- SrAu2S4O16 in C2/c, monoclinic: HSE06 electronic part of the relative permittivity (εel) 2.77, refractive index n 1.66, optical birefringence 0.348, optical reflectivity at photon energies below Eg 0.062, high-frequency polarizability α∞ 32.6 Å³ per formula unit
- Sb2TeS5 in Cmcm, orthorhombic: r2SCAN and r2SCAN+rVV10 (remark: has imaginary modes) electronic part of the relative permittivity (εel) 16.1, refractive index n 4.02, optical birefringence 3.033, optical reflectivity at photon energies below Eg 0.362, high-frequency polarizability α∞ 47.6 Å³ per formula unit, wavenumber of the highest-lying longitudinal polar phonon 374 cm-1
- Hg3AsSe4Br in P6_3mc, hexagonal: HSE06 electronic part of the relative permittivity (εel) 7.68, refractive index n 2.77, optical birefringence 0.540, optical reflectivity at photon energies below Eg 0.221, high-frequency polarizability α∞ 40.6 Å³ per formula unit
- MgZn2MnS4 in I-42m: HSE06 electronic part of the relative permittivity (εel) 4.71, refractive index n 2.17, optical birefringence 0.005, optical reflectivity at photon energies below Eg 0.136, high-frequency polarizability α∞ 22.1 Å³ per formula unit
- bismuth niobate in I4_1/a, tetragonal: r2SCAN electronic part of the relative permittivity (εel) 5.83, ionic permittivity 40.3, refractive index n 2.41, optical birefringence 0.130, optical reflectivity at photon energies below Eg 0.172, high-frequency polarizability α∞ 11.8 Å³ per formula unit
- Ba3MoO6 in P21/c: r2SCAN electronic part of the relative permittivity (εel) 4.46, ionic permittivity 29.3, refractive index n 2.11, optical birefringence 0.023, optical reflectivity at photon energies below Eg 0.128, high-frequency polarizability α∞ 21.6 Å³ per formula unit
- Ge3As2Se6 in R-3m, rhombohedral: r2SCAN and r2SCAN+rVV10 (remark: has imaginary modes) electronic part of the relative permittivity (εel) 40.6, refractive index n 6.37, optical birefringence 1.865, optical reflectivity at photon energies below Eg 0.531, high-frequency polarizability α∞ 54.7 Å³ per formula unit, wavenumber of the highest-lying longitudinal polar phonon 228 cm-1
- cadmium pyroantimonate in Fd-3m, cubic: r2SCAN electronic part of the relative permittivity (εel) 4.23, ionic permittivity 9.11, refractive index n 2.06, optical birefringence 0.000, optical reflectivity at photon energies below Eg 0.119, high-frequency polarizability α∞ 16.9 Å³ per formula unit